{"compound": "XeF₂ on an otherwise clean Ir(111) surface", "system": "coverage 0.98 per nm², reacted: split into Xe (on Ir) and 2 × F (on Ir), 2 Xe-F bonds opened", "method": "vdW-DF2", "shortest bond length between an F atom of the adsorbate and an Ir atom of the surface [Å]": 1.99}